First-principles data

[PBE+D3(BJ)-ATM] BaSrHf2O6 (space group P4/mmm) (remark: doubtful): m_h* (harmonic average over directions) = 1.304 mₑ
[GGA-PBEsol] Sc2AlGaSiO8 (space group Cm), biaxial ε_∥ = +2%, (010) plane: m_h* (harmonic average over directions) = 2.104 mₑ, strain energy per atom = 8.406 meV per atom, avg. in-plane stress (+ = tension) = 6.270 GPa
[GGA-PBE] SbNiO3 (space group R3) (remark: doubtful): m_h* (harmonic average over directions) = 2.280 mₑ
[GLLB-SC] CdI2, sheet, -2% biaxial strain in its plane: m_h* (harmonic average over directions) = 0.740 mₑ
[r²SCAN] GeSSe (space group P3m1) (remark: doubtful: the gap is so narrow that the bands may be inverted): m_h* (harmonic average over directions) = 0.497 mₑ
[GGA-PBE] Ga4Al2P5As (space group Cm), biaxial ε_∥ = -2%, (001) plane: m_h* (harmonic average over directions) = 0.317 mₑ
[LAK] Ba2HfZrO6 (space group P4/mmm), fixed Pb2HfZrO6 cell (remark: doubtful): m_h* (harmonic average over directions) = 1.257 mₑ
[GGA-PBE] TiSi2O6 (space group C2), biaxial ε_∥ = -1.5%, (001) plane: m_h* (harmonic average over directions) = 2.622 mₑ, strain energy per atom = 1.812 meV per atom, avg. in-plane stress (+ = tension) = -0.948 GPa
[GGA-PBEsol] RbMg4ScAs4 (space group P2/m): m_h* (harmonic average over directions) = 0.204 mₑ, G_H = 33.36 GPa, Hill Young's modulus E_H = 82.24 GPa
[GGA-PBE] Li2TaNbO6 (space group C2), +1% uniaxial deformation along [001], cell otherwise fixed: m_h* (harmonic average over directions) = 1.557 mₑ
[GGA-PBE] MgZnO2 (space group Cmmm) (remark: doubtful): m_h* (harmonic average over directions) = 1.906 mₑ
[GGA-PBEsol] In3AlO6 (space group R32), R3 order with 38% unlike pairs (remark: doubtful): m_h* (harmonic average over directions) = 3.382 mₑ
[GFN1-xTB (tight binding)] 4H-carborundum, biaxial ε_∥ = +0.8%, (11-20) plane: m_h* (harmonic average over directions) = 1.007 mₑ, strain energy per atom = 2.029 meV per atom, avg. in-plane stress (+ = tension) = 3.570 GPa; vs measured: unstrained SiC (4H, P63mc): hole mass = 1 m_e (300 K)
[r²SCAN+rVV10] Ta3VO10 (space group Amm2): m_h* (harmonic average over directions) = 2.762 mₑ
[r²SCAN+D4] hexagonal La2O3 (space group P-3m1) (remark: doubtful): m_h* (harmonic average over directions) = 1.941 mₑ
[LDA] HfZrCl8 (space group P2) (remark: doubtful): m_h* (harmonic average over directions) = 1.919 mₑ
[rev-vdW-DF2] clinopyroxene magnesium metagermanate (space group C2/c), at a pressure of 6 GPa: m_h* (harmonic average over directions) = 1.984 mₑ
[PW91] ScYAlN3 (space group I4mm): m_h* (harmonic average over directions) = 0.390 mₑ
[GGA-PBE] Hf2TiSiO8 (space group I-4m2): m_h* (harmonic average over directions) = 4.314 mₑ
[LAK] Al2InGaO6 (space group R3), at a pressure of 6 GPa: m_h* (harmonic average over directions) = 1.915 mₑ
[GGA-PBE] SnTi2O6 (space group C222) (remark: doubtful): m_h* (harmonic average over directions) = 2.834 mₑ
[revPBE] disodium metasilicate (space group Cmc21), biaxial ε_∥ = +1.2%, (010) plane (remark: doubtful): m_h* (harmonic average over directions) = 3.357 mₑ
[PBEsol+D3(BJ)] CdHgZn2S4 (space group P3m1), biaxial ε_∥ = +1%, (0001) plane: m_h* (harmonic average over directions) = 0.451 mₑ, strain energy per atom = 1.453 meV per atom, avg. in-plane stress (+ = tension) = 1.052 GPa
[mBJ] MgZn2Se3 (space group P3m1), fixed MgZn2S3 cell: m_h* (harmonic average over directions) = 0.561 mₑ
[LDA] Al4PAs3 (space group Pmm2) (remark: doubtful): m_h* (harmonic average over directions) = 0.277 mₑ
[LDA] WMoSe2Te2 (space group P-6m2) (remark: doubtful): m_h* (harmonic average over directions) = 0.990 mₑ
[GGA-PBEsol] GeSi3O8 (space group C2), biaxial ε_∥ = +1.2%, (001) plane: m_h* (harmonic average over directions) = 2.329 mₑ, strain energy per atom = 0.184 meV per atom, avg. in-plane stress (+ = tension) = 0.575 GPa
[LDA] TlNaI2 (space group P4/mmm): m_h* (harmonic average over directions) = 0.534 mₑ
[GGA-PBE] MgZn5O6 (space group Cm), biaxial ε_∥ = -1.5%, (001) plane: m_h* (harmonic average over directions) = 0.597 mₑ, strain energy per atom = 3.079 meV per atom, avg. in-plane stress (+ = tension) = -2.563 GPa
[GGA-PBE] SnZrSe4 (space group I-4), +3% (001) biaxial strain, out-of-plane dimension fixed: m_h* (harmonic average over directions) = 1.147 mₑ, strain energy per atom = 1.872 meV per atom, avg. in-plane stress (+ = tension) = 0.396 GPa
[rSCAN] Ga2TeSe (space group P63mc): m_h* (harmonic average over directions) = 0.275 mₑ
[GGA-PBEsol] molybdenum(IV) telluride, 2D form, uniaxially strained in-plane by -0.8%, normal to a shortest lattice vector: m_h* (harmonic average over directions) = 0.704 mₑ, strain energy per atom = 0.672 meV per atom, uniaxial stress (tension positive) = -0.718 N/m